Formula & Case & Theory & Remark & Result \\
\hline
CuI* → Cu* + I* step on aluminum-terminated θ-CuAl$_{2}$(001) carrying an extra 15.7 adsorbed Al per nm² & simulation cell of 1.46 nm² in the surface plane & r²SCAN+rVV10//rev-vdW-DF2 & the same calculation in rev-vdW-DF2 missed its lab check on clean surfaces' barriers; the surface itself rearranges; it may split as it lands & activation barrier from the adsorbed reactant 0.04 eV \\
SiH$_{2}$Br* → SiHBr* + H* on the Si-terminated Mo$_{5}$Si$_{3}$(110) surface & - & RPBE//rev-vdW-DF2 & - & activation barrier from the adsorbed reactant 0.79 eV \\
surface reaction Al(CH$_{3}$CH(CH$_{2}$)CH$_{3}$)2Cl(ads) → Al(CH$_{3}$CH(CH$_{2}$)CH$_{3}$)Cl(ads) + CH$_{3}$CH(CH$_{2}$)CH$_{3}$(ads) on Ni$_{2}$Al$_{3}$(10$\bar{1}$1) with Al termination & - & rev-vdW-DF2 & this method missed its lab check & activation barrier from the adsorbed reactant 0.37 eV; energy of the transition state relative to the gas-phase reactant -1.61 eV \\
the reaction SiI3N(CH3)2* → N(CH3)2* + SiI3* on Mo/Si-terminated tetragonal MoSi2(110) & - & optB88-vdW//rev-vdW-DF2 & the same calculation in rev-vdW-DF2 missed its lab check & activation barrier from the adsorbed reactant 1.10 eV; energy of the transition state relative to the gas-phase reactant -1.81 eV \\
the reaction CH3OH* → CH3* + OH* on Ru(10-15) precovered with 1.8 acac per nm² & 1.69 nm² cell, acac: acetylacetonate & optB88-vdW//rev-vdW-DF2 & the same calculation in rev-vdW-DF2 missed its lab check on clean surfaces' barriers; the barrier may be too high, as the path starts above the reactants' lowest state & activation barrier from the adsorbed reactant 1.87 eV; reverse activation barrier from the separately adsorbed products 2.85 eV; energy of the transition state relative to the gas-phase reactant 0.44 eV \\
surface reaction N$_{2}$H$_{4}$(ads) → 2 NH$_{2}$(ads) on Ir(111) with 1.9 preadsorbed Cp ligands per nm² & simulation cell of 1.61 nm² in the surface plane & rev-vdW-DF2 & this method missed its lab check on clean surfaces' barriers; the layer has a lower arrangement that the search missed & activation barrier from the adsorbed reactant 0.38 eV \\
the reaction MoO2(acac)2* → MoO2(acac)* + acac* on Mo(110) precovered with 9.1 NH per nm² & 1.75 nm² cell, acac: acetylacetonate & optB88-vdW//rev-vdW-DF2 & the same calculation in rev-vdW-DF2 missed its lab check on clean surfaces' barriers; the layer rearranges into a higher form than its reference, and a lower one may exist; the layer has a lower arrangement that the search missed; the barrier may be too high, as the path starts above the reactants' lowest state; only an estimate, as no saddle converged & activation barrier from the adsorbed reactant 2.34 eV \\
the reaction SiH4* → SiH3* + H* on Ni-terminated δ-Ni2Si(100) (axes b < a < c) precovered with 13.4 Si per nm² & 1.05 nm² cell & rev-vdW-DF2 & this method missed its lab check on clean surfaces' barriers; the surface itself rearranges & activation barrier from the adsorbed reactant 0.59 eV; reverse activation barrier from the separately adsorbed products 1.87 eV; energy of the transition state relative to the gas-phase reactant 0.30 eV \\